With r2SCAN, we obtain for Mg2CrRh9 in P4/mmm a ρ × λ (worst axis) of 13.7 ×10⁻¹⁶ Ω m². Calculations on Ti2CoAs in P2_1/m with r2SCAN yield a ρ × λ (worst axis) of 23.4 ×10⁻¹⁶ Ω m². Calculations on Ho2ReC2 in Pnma with r2SCAN yield a ρ × λ (worst axis) of 32.0 ×10⁻¹⁶ Ω m². With r2SCAN, we obtain for SrAg2Zn4 in I4/mmm a ρ × λ (worst axis) of 15.3 ×10⁻¹⁶ Ω m². Calculations on Sr2Ir2Ga in C2/c with r2SCAN yield a ρ × λ (worst axis) of 36.2 ×10⁻¹⁶ Ω m². Calculations on FeCo5 in Cmmm with r2SCAN yield a ρ × λ (worst axis) of 9.10 ×10⁻¹⁶ Ω m² and a degree of transport spin polarisation of 54 %. With r2SCAN, we obtain for Ba3Mg in P4/mmm a ρ × λ (worst axis) of 40.8 ×10⁻¹⁶ Ω m² and a degree of transport spin polarisation of -9 %. Calculations on Ta2ZnC in P63/mmc with r2SCAN yield a ρ × λ (worst axis) of 30.3 ×10⁻¹⁶ Ω m². Calculations on La2MgRh4Bi3 in P-4m2 with r2SCAN yield a ρ × λ (worst axis) of 36.6 ×10⁻¹⁶ Ω m². Calculations on Ta6Fe5Rh in Immm with r2SCAN yield a ρ × λ (worst axis) of 12.7 ×10⁻¹⁶ Ω m² and a degree of transport spin polarisation of 41 %. Calculations on MgZn2Ga3 in R-3m with r2SCAN yield a ρ × λ (worst axis) of 17.0 ×10⁻¹⁶ Ω m². Calculations on Ba2Au2Al in C2/m with r2SCAN yield a ρ × λ (worst axis) of 58.6 ×10⁻¹⁶ Ω m². Calculations on MgAu2Al2 in Pmmn with r2SCAN yield a ρ × λ (worst axis) of 22.3 ×10⁻¹⁶ Ω m². With r2SCAN, we obtain for Ti4SnSiC2 in P-6m2 a ρ × λ (worst axis) of 28.8 ×10⁻¹⁶ Ω m². With r2SCAN, we obtain for Ir2AuGa2 in P4/mbm a ρ × λ (worst axis) of 14.6 ×10⁻¹⁶ Ω m². Calculations on LaCu6Al5 in Fddd with r2SCAN yield a ρ × λ (worst axis) of 29.1 ×10⁻¹⁶ Ω m².